Simulation summary

Fe, (001) surface slab, about 10 Å thick, with Ru for the outermost Fe; DFT-PBE; work function 4.6 eV
β-tin-type InSb, (100)-oriented surface, 8.7 Å film; DFT-PBE; work function 4.2 eV; vs expt.: InSb (zinc blende, F-43m): work function = 4.77 eV
RuCuAl2 (P4/mmm), (110) surface, 8.7 Å film; DFT-PBE; work function 4.7 eV
B2 MgY (Pm3̄m), (110)-oriented surface, 16.1 Å film; DFT-PBE; work function 3.6 eV
Nb (Im-3m), (110) surface, 18.7 Å film; DFT-PBEsol; work function 4.6 eV; vs expt.: work function = 4.33 eV ((110) face, photoelectric)
SnSi₂CGe₂ (P3m1), (112̄0)-oriented surface, 5.7 Å film; DFT-PBEsol (remark: doubtful: the cell's symmetry or starting geometry may have kept it from a lower structure); work function 4.8 eV
RuNiSi₂ (Pmn2₁), (010)-oriented surface, 5.5 Å film; DFT-r2SCAN; work function 4.8 eV
HfTe₂ (P3̄m1), freestanding sheet, 4 layers; DFT (LDA); work function 5.0 eV
BiPd (P6₃/mmc), (101̄0)-oriented surface, 11.1 Å film; DFT-PBE; work function 4.2 eV
HfSnSe2Te2 (P2/m), sheet, 1 layer; rVV10; work function 5.6 eV
Ti4CS (I-4m2), (100) surface, 8.9 Å film; RPBE; work function 2.9 eV
rock-salt SnSe (Fm3̄m), (110)-oriented surface, 10.5 Å film; DFT-r2SCAN (remark: doubtful); work function 4.2 eV; vs expt.: SnSe (Pnma): work function = 3.9 eV